Ge$_2$SeCTe$_5$ [P3m1, #156] / vdW-DF-cx (remark: doubtful: the average over energy may be far from the value at the Fermi level itself, and can even change the other way) / density of states N(E) averaged over approximately E$_F$ ± 0.2 eV 0.199 states/eV per atom
Ba$_2$Hf$_2$P$_3$Cl$_3$ [P-6m2, #187], under biaxial strain of -3% in the (0001) plane / PBEsol / density of states N(E) averaged over approximately E$_F$ ± 0.2 eV 0.262 states/eV per atom / strain-induced change in total energy 12.46 meV/atom / half-trace of the in-plane stress tensor (compression negative) -2.741 GPa
HfTiSi$_4$ [Amm2, #38] / LDA / density of states N(E) averaged over approximately E$_F$ ± 0.2 eV 0.233 states/eV per atom
MoRu$_2$Ir$_2$Al$_4$ [P3m1, #156] / LDA / density of states N(E) averaged over approximately E$_F$ ± 0.2 eV 0.764 states/eV per atom
rock-salt VC [Fm-3m], +2% biaxial strain in the (001) plane / r2SCAN / density of states N(E) averaged over approximately E$_F$ ± 0.2 eV 0.570 states/eV per atom / avg. Fermi velocity v$_F$ 4.695 10⁵ m/s / strain-induced change in total energy 15.34 meV/atom / half-trace of the in-plane stress tensor (compression negative) 13.22 GPa
NbWO$_4$ [Cmmm, #65] / LDA / density of states N(E) averaged over approximately E$_F$ ± 0.2 eV 0.462 states/eV per atom
ZrSnSe$_4$ [Cmmm, #65], 3 GPa / LAK / density of states N(E) averaged over approximately E$_F$ ± 0.2 eV 0.100 states/eV per atom
NiSbTe$_4$ [P2/m, #10], under biaxial strain of -1.6% in the (010) plane / PBEsol / density of states N(E) averaged over approximately E$_F$ ± 0.2 eV 0.598 states/eV per atom
lanthanum aluminum germanide (LaAlGe) [I4$_1$md, #109] / r2SCAN+D3(BJ) / density of states N(E) averaged over approximately E$_F$ ± 0.2 eV 0.188 states/eV per atom
NaCaNbBiO$_6$ [F-43m, #216] / PBEsol / density of states N(E) averaged over approximately E$_F$ ± 0.2 eV 0.173 states/eV per atom
B2 rhodium aluminide / PBE / density of states N(E) averaged over approximately E$_F$ ± 0.2 eV 0.286 states/eV per atom / avg. Fermi velocity v$_F$ 5.495 10⁵ m/s
CoPd [Pm-3m, #221] / r2SCAN / density of states N(E) averaged over approximately E$_F$ ± 0.2 eV 0.738 states/eV per atom / avg. Fermi velocity v$_F$ 3.999 10⁵ m/s / DOS spin polarization near E$_F$ -76.73 % / largest single-site spin moment (m$_{max}$) 2.183 μB [measured: CoPd (phase not stated): ordered moment = 2 μB (for Co, neutron diffraction)]
FeCo$_2$Pt [Pmmm, #47] / PBE / density of states N(E) averaged over approximately E$_F$ ± 0.2 eV 0.973 states/eV per atom / avg. Fermi velocity v$_F$ 2.983 10⁵ m/s / DOS spin polarization near E$_F$ -53.82 % / largest single-site spin moment (m$_{max}$) 2.677 μB
Sn$_2$PbSi [Pmm2, #25], under biaxial strain of +1.5% in the (001) plane / LDA (VWN) (remark: doubtful) / density of states N(E) averaged over approximately E$_F$ ± 0.2 eV 0.154 states/eV per atom
AgInPb$_2$ [P-6m2, #187] / SCAN / density of states N(E) averaged over approximately E$_F$ ± 0.2 eV 0.401 states/eV per atom
RhCuAl [P3m1, #156] / PBE / density of states N(E) averaged over approximately E$_F$ ± 0.2 eV 0.460 states/eV per atom / avg. Fermi velocity v$_F$ 5.515 10⁵ m/s